Simulation summary

In5PAs4 in R3m by DFT-PBEsol → lowest zone-centre optic mode frequency (negative when imaginary) 31.39 1/cm
Ga3B3N5As in Cm, +2.4% uniaxial strain along [100], other dimensions held by DFT-PBEsol (remark: doubtful: the gap is so narrow that the bands may be inverted) → hole eff. mass (directional harmonic avg.) 0.386 m0
MgZnRh4O8 (magnesium zinc rhodium oxide) in F-43m by DFT-PBEsol → theoretical band-gap energy 0.75 eV
Co-Pd-Cu compound CoPdCu in P-3m1 by SevenNet-0 (machine-learned potential) → V/N 13.0 Å3/atom
MgHgTe2 (magnesium mercury telluride) in R3m by BLYP → lowest zone-centre optic mode frequency (negative when imaginary) 29.62 1/cm
CrSi4NbN6 in P-3m1 by DFT-PBEsol → net spin moment 0.27 μB per atom
GaVS4 in Cmmm, at 10 GPa by DFT-PBE → density of electronic states g(E) within roughly 0.2 eV on either side of the Fermi level 0.382 states/eV per atom
Ba3TaHf2O9 (barium tantalum hafnium oxide) in P4/mmm by SevenNet-0 (machine-learned potential) → V/N 14.6 Å3/atom
Cu-Al compound Cu3Al in Pmmn, -2% biaxial strain in the (001) plane by rSCAN → density of electronic states g(E) within roughly 0.2 eV on either side of the Fermi level 0.284 states/eV per atom
Hg2SSe in P3m1 by revTPSS → V/N 28.3 Å3/atom
SrGaNO2 in P4/mmm by PET-OMat-S (machine-learned potential) (remark: without LO-TO splitting) → highest-frequency Γ mode without LO–TO splitting 679 1/cm
antimony tribromide in C2/m, -0.8% uniaxial strain along [100] by PBE+D3(BJ) → longest Sb–X distance (X = first-shell neighbor) 2.832 Å, average transverse strain 0.214 %